Computed values

| Crystal | Symmetry | Case | Theory | Remark | Bulk resistivity at room temperature [micro-ohm cm] | lab value |
|---|---|---|---|---|---|---|
| Mg-V-Rh compound Mg<sub>3</sub>VRh<sub>4</sub> | P4/mmm, tetragonal | - | r2SCAN | - | 8.6 | - |
| Ti-Rh-Li compound TiRh<sub>2</sub>Li | P4/mmm, tetragonal | - | r2SCAN | - | 6.4 | - |
| LaYGaAl | Amm2 | - | r2SCAN | - | 92.5 | - |
| Ti-Pt-In compound Ti<sub>6</sub>PtIn | Pm-3, cubic | - | r2SCAN | - | 70.7 | - |
| Zr2PdPt3Al2 | P3m1 | on the lattice of Zr2PdNi3Al2 | PBEsol | - | 16.3 | - |
| AlGa<sub>2</sub>N<sub>2</sub>P | P3m1, trigonal | -1% biaxial strain in the (11-20) plane | PBEsol | doubtful | 45.5 | - |
| BaAgSi (barium silver silicide) | P6<sub>3</sub>/mmc, hexagonal | on the lattice of BaCuSi | r2SCAN | - | 30.4 | - |
| Ni<sub>2</sub>SnSb (nickel tin antimonide) | P-6m2, hexagonal | -1.2% biaxial strain in the (0001) plane | PBEsol | - | 8.5 | - |
| MAX-phase niobium gallium carbide | - | - | PBEsol | - | 20.8 | - |
| Y-Cu-Ga compound Y<sub>2</sub>CuGa | P4/mmm, tetragonal | - | r2SCAN | - | 40.5 | - |
| molybdenum phosphide (MoP) | P-6m2, hexagonal | +0.5% biaxial strain in the (0001) plane | PBEsol | - | 10.4 | - |
| Ir-Pd compound IrPd | R-3m, rhombohedral | - | PBEsol | - | 8.9 | - |
| Ba-Sr-Cu-Ag compound BaSrCuAg | F-43m, cubic | on the lattice of BaSrPdAg | r2SCAN | - | 29.6 | - |
| Sr-Mg-Pd-Zn compound SrMgPd<sub>2</sub>Zn | I-4m2, tetragonal | - | PBEsol | - | 9.1 | - |
| V2WGe2Si4 | C222 | - | r2SCAN | - | 46.7 | - |
| Pd | Fm-3m | +0.75% biaxial strain in the (111) plane | PBEsol | - | 8.2 | unstrained Pd (fcc, Fm-3m): resistivity 10.2 μΩ cm (298 K) |
| Rh3Al | P4/mbm | - | r2SCAN | - | 17.6 | - |
| Sc-Zn-Ga compound Sc<sub>2</sub>ZnGa | P4/mmm, tetragonal | - | PBEsol | - | 22.2 | - |
| CNbSiTi | P-6m2, hexagonal | - | r2SCAN | - | 35.4 | - |
| Hf-Ti-W-Pd compound HfTiWPd | P4mm, tetragonal | - | r2SCAN | - | 18.0 | - |
| TiVB4 | P6/mmm | - | PBEsol | - | 7.5 | - |
| Ag-Al compound Ag<sub>5</sub>Al<sub>3</sub> | Cmmm, orthorhombic | - | PBEsol | - | 8.9 | - |
| Zr-Pt-In compound ZrPtIn<sub>5</sub> | P4/mmm, tetragonal | - | r2SCAN | - | 52.7 | - |
| Sc-Ti-Mo compound ScTiMo<sub>4</sub> | F-43m, cubic | on the lattice of ScHfMo4 | PBEsol | - | 19.3 | - |